Simulation summary

Compound  Space group  Method  G [GPa]  Elastic modulus [GPa]
Ta₃V₇O₂₅  P4/n  r2SCAN  42  96
Zn4GaAlAs2Se4  P2  r2SCAN  34  87
Zn3Se2S  Imm2  r2SCAN+rVV10  32  83
ZnAl₂GeAs₄  I4̄  r2SCAN+rVV10  44  111